DFT results

| Crystal | Symmetry | Theory | Remark | Result | measured |
|---|---|---|---|---|---|
| Hf2TaNbC4 | No. 139 | PET-OMAD-S (machine-learned potential) | - | Voigt–Reuss–Hill shear modulus 164.2 GPa; isotropic Young's modulus in the Voigt–Reuss–Hill (VRH) scheme 407.0 GPa; highest zone-center phonon frequency of the computed cell 663.4 1/cm; energy difference ΔE with respect to the P4/mmm ordered configuration 3.241 meV per atom | - |
| Cd2Hg2S3Se | Cm | Stillinger-Weber (force field) | - | Voigt–Reuss–Hill shear modulus 30.29 GPa; isotropic Young's modulus in the Voigt–Reuss–Hill (VRH) scheme 77.95 GPa; Poisson's ratio νH in the Hill approximation 0.287; longitudinal wave velocity of the polycrystalline aggregate 3.956 km s⁻¹; aggregate shear-wave velocity VS 2.164 km s⁻¹; ΘD (elastic) 243.4 K | - |
| BaCdBiF | P4/nmm | DFT-r2SCAN | doubtful: the cell is unstable against strain in DFT | Voigt–Reuss–Hill shear modulus 17.84 GPa; isotropic Young's modulus in the Voigt–Reuss–Hill (VRH) scheme 46.57 GPa; elastic stiffness coefficient c11 87.50 GPa; elastic stiffness coefficient c12 18.37 GPa; elastic stiffness coefficient c13 28.86 GPa; elastic stiffness coefficient c33 44.44 GPa | - |
| purple plague (AuAl2) | Fm-3m | PET-OMat-S (machine-learned potential) | - | Voigt–Reuss–Hill shear modulus 3.26 GPa; isotropic Young's modulus in the Voigt–Reuss–Hill (VRH) scheme 9.64 GPa; elastic stiffness coefficient c11 80.29 GPa; elastic stiffness coefficient c12 78.36 GPa; elastic stiffness coefficient c44 6.88 GPa; Poisson's ratio νH in the Hill approximation 0.480 | - |
| Zr2N2O | No. 139 | DFT-PBEsol | - | Voigt–Reuss–Hill shear modulus 38.66 GPa; isotropic Young's modulus in the Voigt–Reuss–Hill (VRH) scheme 107.2 GPa; Poisson's ratio νH in the Hill approximation 0.386; longitudinal wave velocity of the polycrystalline aggregate 6.973 km s⁻¹; aggregate shear-wave velocity VS 3.005 km s⁻¹; ΘD (elastic) 388.8 K | - |
| SiSn | No. 164 | PET-OMAD-S (machine-learned potential) | - | Voigt–Reuss–Hill shear modulus 21.97 GPa; isotropic Young's modulus in the Voigt–Reuss–Hill (VRH) scheme 57.83 GPa; elastic stiffness coefficient c11 71.24 GPa; elastic stiffness coefficient c12 33.57 GPa; elastic stiffness coefficient c13 39.68 GPa; elastic stiffness coefficient c33 118.6 GPa | - |
| wurtzite aluminum antimonide | - | LAK | - | Voigt–Reuss–Hill shear modulus 33.34 GPa; isotropic Young's modulus in the Voigt–Reuss–Hill (VRH) scheme 82.48 GPa; elastic stiffness coefficient c11 101.4 GPa; elastic stiffness coefficient c12 32.62 GPa; elastic stiffness coefficient c13 21.36 GPa | AlSb (F-43m): shear modulus 33 GPa (polycrystal, 298 K), Young's modulus 83 GPa (polycrystal, 298 K) |
| TaNb3As2P2 | No. 25 | PET-OMat-S (machine-learned potential) | - | Voigt–Reuss–Hill shear modulus 96.62 GPa; isotropic Young's modulus in the Voigt–Reuss–Hill (VRH) scheme 244.8 GPa; Poisson's ratio νH in the Hill approximation 0.267; longitudinal wave velocity of the polycrystalline aggregate 6.076 km s⁻¹; aggregate shear-wave velocity VS 3.427 km s⁻¹; ΘD (elastic) 441.9 K | - |